* zinc-blende InP, In-on-P antisite (InP), charge +2, spin 1, about C3v symmetry, nucleus: In with 4 P at 2.54 to 2.57 Å, 6.49 Å from the atom with the most spin, mean of 6 alike: PBEsol on HSE06 geometries (remark: the ground state is unsure; the isotropic part lacks core polarization) Fermi contact hyperfine parameter a of ¹¹⁵In 26.8 MHz, axial component of the ¹¹⁵In hyperfine tensor, (A∥ − a_iso)/2 3.38 MHz
* monoclinic HfO2 (P21/c), In on Hf's site next to In on Hf's site, charge -1, spin 1/2, about C1 symmetry, nucleus: In with 7 O at 2.11 to 2.31 Å, part of the defect, 2.19 Å from the atom with the most spin, mean of 2 alike: r2SCAN on HSE06 geometries (remark: this charge is never the stable one; the isotropic part lacks core polarization) Fermi contact hyperfine parameter a of ¹¹⁵In -79.4 MHz, axial component of the ¹¹⁵In hyperfine tensor, (A∥ − a_iso)/2 -1.32 MHz
* bixbyite In2O3 (Ia-3), N on O's site next to Zn on In's site, charge +1, spin 1/2, on the In site with 6 O at a mean 2.19 Å, about C1 symmetry, nucleus: In with 5 O at 2.12 to 2.24 Å and 1 N at 2.29 Å, 2.29 Å from the atom with the most spin: DD-PBE0 on HSE06 geometries (remark: the isotropic part lacks core polarization) Fermi contact hyperfine parameter a of ¹¹⁵In -103 MHz, axial component of the ¹¹⁵In hyperfine tensor, (A∥ − a_iso)/2 3.13 MHz
* InGaZnO4 (P2/m), Sn–Zn complex (SnGa–ZnGa), Ga and Zn ordered in rows, charge +1, spin 1/2, about C1 symmetry, nucleus: In with 6 O at 2.15 to 2.23 Å, 4.64 Å from the atom with the most spin: DD-PBE0 on HSE06 geometries (remark: the isotropic part lacks core polarization) Fermi contact hyperfine parameter a of ¹¹⁵In -17.0 MHz, axial component of the ¹¹⁵In hyperfine tensor, (A∥ − a_iso)/2 0.44 MHz